Calculated properties

1. monoclinic Al8Mo3 (C2/m), complex of one Mo atom on an Al site and one Al vacancy, cell_angle_beta 101: r2SCAN meta-GGA (remark: not checked against measurements; a lower path may exist; uses lower magnetic states in which it wasn't relaxed) migration volume along a 3.8 Å3, ν_0 (Vineyard), a-axis hop 450 THz, imaginary mode frequency at the transition state (absolute value), hop along a 4.0 THz
2. HfAl (Cmcm), interstitial Hf: r2SCAN meta-GGA (remark: not checked against measurements; its lowest form is Hf on Al's site plus Al interstitial) saddle-point volume minus initial-state volume for a jump along c -1.6 Å3, Vineyard prefactor of the jump rate, c-axis hop 10 THz, unstable-mode frequency (magnitude) at the saddle point for diffusion along [001] 1.2 THz
3. orthorhombic TiSi2 (Cmcm), interstitial Si (Si(i)): r2SCAN meta-GGA (remark: not checked against measurements) migration volume ΔV_m along [010] 3.3 Å3, Vineyard prefactor for migration along b 15 THz, magnitude of the imaginary frequency at the saddle point along b 4.1 THz
4. Ru2Si (Pnma), interstitial Si: r2SCAN meta-GGA (remark: not checked against measurements; a lower path may exist) saddle-point volume minus initial-state volume for a jump along c 0.7 Å3, Vineyard prefactor of the jump rate, c-axis hop 8.4 THz, unstable-mode frequency (magnitude) at the saddle point for diffusion along [001] 1.4 THz